Task: estimate the r²SCAN result for Ba2PtO2F2 (I4/mmm) (-1.2% biaxial strain in the (110) plane).
Answer: volume per atom 17.1 A^3/atom

Q: What does PET-OMat-S (machine-learned potential) give for NbCo2Ag (Fm-3m)?
A: The volume per atom is 13.8 A^3/atom.

Q: What does r²SCAN give for Sr3In3Ge2TaO14 (P321)?
A: The volume per atom is 14.9 A^3/atom.

Task: estimate the PBEsol result for Ba2MnCrO6 (Fm-3m) (at 10 GPa).
Answer: volume per atom 11.1 A^3/atom

Q: What does r2SCAN+rVV10 give for CrGa2S4 (P-3m1)?
A: The volume per atom is 20.2 A^3/atom.

Task: estimate the OFR2 result for In2AsAl2P5 (I-4m2).
Answer: volume per atom 22.5 A^3/atom

Task: estimate the PET-MAD-S 1.6+D3(BJ) (machine-learned potential) result for CI4 (I-42m) (-0.8% uniaxial strain along [110]).
Answer: volume per atom 36.4 A^3/atom

Q: What does MS-PBEl give for Ta6C (P-31m)?
A: The volume per atom is 16.5 A^3/atom.

Task: estimate the r²SCAN result for InGa3BAs5 (R3m) (at 6 GPa).
Answer: volume per atom 20.6 A^3/atom

Q: What does HSE06 give for MnZnF4 (Pnc2) (remark: not the ground state)?
A: The volume per atom is 12.3 A^3/atom.

Task: estimate the HSE12 result for Zr4CoNi (I422).
Answer: volume per atom 18.3 A^3/atom

Task: estimate the vdW-DF-C09 result for Mg3SiO (Pm-3m).
Answer: volume per atom 15.1 A^3/atom

Task: estimate the PBEsol result for Ga3Al2P2Sb3 (I-4m2).
Answer: volume per atom 25.1 A^3/atom

Q: What does r²SCAN give for Ta8Nb2Pd (C2/m) (+1.6% uniaxial strain along [010])?
A: The volume per atom is 17.8 A^3/atom.

Task: estimate the HSE06 result for Y5AsSe4 (Immm).
Answer: volume per atom 23.8 A^3/atom

Task: estimate the PET-MAD-S 1.6 (machine-learned potential) result for Sc3GaAl3P7 (R3m).
Answer: volume per atom 22.8 A^3/atom